Simulation summary

compound & system & functional & remark & result \\
\hline
Ru in fcc Ir at the Σ = 11 symmetric tilt boundary, GB plane (113), rotation axis [1$\bar{1}$0] & one solute atom per 0.86 nm² & GGA-PBEsol & only its sign in r2SCAN was checked against measurements & change in Griffith work of interfacial separation per solute atom (Rice-Wang, negative if embrittling), solute at the energetically preferred site on either fracture surface -0.03 eV \\
chlorine impurity at the CSL Σ7 (21$\bar{3}$0)[0001] symmetric tilt boundary in close-packed hexagonal ruthenium & one solute atom per 0.61 nm² & RPBE & only its sign in r2SCAN was checked against measurements; the host has moments that may be an artifact & change in ideal work of separation per segregant atom, Rice-Wang thermodynamic model, segregant remaining at its as-fractured site (negative if embrittling) -4.38 eV \\
Zn at the coincidence-site interface joining Mo(001) to TiN(001) & one solute atom per 0.79 nm², matched at 8:9 surface cells, rotated by 45°, TiN strained by -0.7% and -0.7% & RPBE & the same calculation in r2SCAN missed its lab check; an idealized interface, with no sites tried inside the TiN & change in ideal work of separation per segregant atom, Rice-Wang thermodynamic model, segregant on the Mo fracture surface (negative if embrittling) -0.07 eV \\
S_Al substitutional defect at the coincidence interface between Al$_3$Sc(111) and O-terminated SiO$_2$(0001) (α-quartz) & one solute atom per 0.87 nm², matched at 3:4 surface cells, rotated by 30°, SiO2 strained by 1.7% and 1.7% & r²SCAN & this method missed its lab check; an idealized interface, with no sites tried inside the SiO2; the partner has distorted; a lower structure may exist; the conductor would break within itself first; the fracture surfaces are metastable; the bare oxygen-rich face may have a lower form & effect of solute on work of separation, per solute atom, Rice-Wang (positive = cohesion-enhancing, negative = embrittling), Al$_3$Sc-side fracture surface carrying the solute -0.19 eV; areal change in work of separation caused by the solute (negative if embrittling), solute on the Al$_3$Sc fracture surface -0.04 J m⁻² \\
F interstitial at the Σ5 (210)[001] symmetric tilt grain boundary in CsCl-type NiAl & one solute atom per 0.73 nm² & GGA-PBEsol & not checked against measurements & change in ideal work of separation per segregant atom, Rice-Wang thermodynamic model, segregant remaining at its as-fractured site (negative if embrittling) -2.64 eV \\
bcc Mo Σ3 (111)[1$\bar{1}$0] symmetric tilt grain boundary containing S solute & one solute atom per 0.69 nm² & GGA-PBEsol & only its sign in r2SCAN was checked against measurements & change in Griffith work of interfacial separation per solute atom (Rice-Wang, negative if embrittling), solute at the energetically preferred site on either fracture surface -1.82 eV \\
Al at the coincidence interface of Rh(111) with Ti-terminated TiN(111) & one solute atom per 1.00 nm², matched at 16:13 surface cells, rotated by 13.9°, TiN strained by -0.4% and -0.4% & RPBE & the same calculation in r2SCAN missed its lab check; an idealized interface, with no sites tried inside the TiN; the conductor would break within itself first & effect of solute on work of separation, per solute atom, Rice-Wang (positive = cohesion-enhancing, negative = embrittling), TiN-side fracture surface carrying the solute 1.89 eV \\
Ni at the coincidence interface of Cu(111) with N-terminated TiN(111) & one solute atom per 0.66 nm², matched at 4:3 surface cells, rotated by 30°, TiN strained by -2.4% and -2.4% & r²SCAN & this method missed its lab check; an idealized interface, with no sites tried inside the TiN & effect of solute on work of separation, per solute atom, Rice-Wang (positive = cohesion-enhancing, negative = embrittling), TiN-side fracture surface carrying the solute -0.19 eV; areal change in work of separation caused by the solute (negative if embrittling), solute on the TiN fracture surface -0.05 J m⁻² \\
Ti at the Σ5 (001) twist grain boundary in fcc Cu & one solute atom per 0.64 nm² & r²SCAN & only its sign was checked against measurements & change in Griffith work of interfacial separation per solute atom (Rice-Wang, negative if embrittling), solute at the energetically preferred site on either fracture surface 0.19 eV; Δ(2γ_int), solute at its most stable site on either fracture surface 0.05 J m⁻² \\
Th at the coincidence interface of Ir(111) with O-terminated α-quartz SiO2(0001) & one solute atom per 0.83 nm², matched at 13:4 surface cells, rotated by 13.9°, SiO2 strained by -0.4% and -0.4% & r²SCAN & this method missed its lab check; an idealized interface, with no sites tried inside the SiO2; the partner has distorted; the fracture surfaces are metastable; the bare oxygen-rich face may have a lower form & change in ideal work of separation per segregant atom, Rice-Wang thermodynamic model, segregant on the Ir fracture surface (negative if embrittling) 3.43 eV; ΔW$_{sep}$ per unit area, solute staying with the Ir slab on separation 0.66 J m⁻² \\
Co at the Rh(111)/TaN(0001) coincidence interface with Ta-terminated WC-type TaN & one solute atom per 1.00 nm², matched at 16:13 surface cells, rotated by 13.9°, TaN strained by 1.5% and 1.5% & RPBE & the same calculation in r2SCAN missed its lab check; an idealized interface, with no sites tried inside the TaN; the conductor would break within itself first & effect of solute on work of separation, per solute atom, Rice-Wang (positive = cohesion-enhancing, negative = embrittling), TaN-side fracture surface carrying the solute -0.29 eV \\
P substituting for Si at the (114)[1-10] symmetric tilt grain boundary in C11b WSi2 & one solute atom per 0.82 nm² & RPBE & not checked against measurements & change in Griffith work of interfacial separation per solute atom (Rice-Wang, negative if embrittling), solute at the energetically preferred site on either fracture surface -0.81 eV \\